DFT results

With HSE06+D3(BJ), we obtain for a 2D sheet of Li₂RuBr₆ in P-31m (1 layer) (remark: doubtful: it includes the strain energy of another functional's geometry) a formation energy of -1.08 eV per atom. Calculations on a (1 0 0) slab of HfCuSiAs in P4/nmm (3.6 Å film) with rMS-RPBEl (remark: doubtful) yield a work function of 4.57 eV. Calculations on the (010) surface of MoGaO3 in C2/c (9.1 Å film) with PET-OMat-S (machine-learned potential) (remark: not the ground state; doubtful: the cell's symmetry or starting geometry may have kept it from a lower structure) yield a surface energy of 1.41 J/m². With HSE, we obtain for AuCoS₂ in P6₃/mmc a calculated band gap of 1.23 eV. Calculations on a neutral vacant Sr site (VSr) in SrGa₂O₄ in I-42d (28-atom cell, from the pure elements) with HSE (remark: doubtful: it includes the strain energy of another functional's geometry) yield a formation energy of 10.42 eV. With r²SCAN, we obtain for a neutral S-on-Ni antisite (site 1 of 2) in LiNiSO4F in P-1 (32-atom cell) a net spin moment of the cell of 0.000 μB and a largest spin moment on one atom of 1.729 μB. With HSE, we obtain for Zr substituting for Y in YS2 in C2/m (1 in 8) a calculated widest gap near the Fermi level of 1.808 eV, a calculated gap between filled and empty levels of 0.624 eV, a net spin moment of the cell of 1 μB and a largest spin moment on one atom of 0.539 μB. With MS1, we obtain for CuAgB₂Se₄ in I-4 (remark: doubtful) a hole mass (harmonic mean over directions) of 0.618 m_e. With r²SCAN, we obtain for Pt at the Rh position (PtRh) (next to 8 Hf and 6 Rh) in Hf₄MnRh₃ in P4/mmm (1 in 12) a density of states within about 0.4 eV of the Fermi level of 0.624 states/eV per atom. Calculations on a neutral vacant C site (VC) (5-fold site) in RbC in Pnma (32-atom cell) with HSE (remark: doubtful: two programs disagree under PBEsol) yield a largest spin moment on one atom of 1.561 μB. With HSE, we obtain for the (101) surface of AgBiF4 in P4/mmm (6.5 Å film) a calculated band gap of 4.49 eV. With r²SCAN+SOC, we obtain for a (1 0 1) slab of Ir₃Ge in I4/mcm (8.8 Å film) a work function of 5.00 eV.